Calculated properties

PBEsol (partly with r2SCAN force constants) + T-matrix predicts that gold replacing carbon in 4H-SiC (4H polytype, +3 charge state at the carbon h site) (remark: not checked against measurements; the defect's scattering is probably a little low; a charged defect's resonance can depend on the cell's size; from a small supercell, whose images affect the defect strongly) has a lowest phonon resonance frequency (sharp or broad resonance) in the scattering phase shifts of 2.1 THz.
HSE06 (partly with r2SCAN force constants) + T-matrix predicts that zirconium replacing boron in cubic BP (net charge +1, off-centre Zr in the optimised geometry) (remark: not checked against measurements; from a small supercell, whose images affect the defect strongly) has a lowest phonon resonance frequency (sharp or broad resonance) in the scattering phase shifts of 4.2 THz.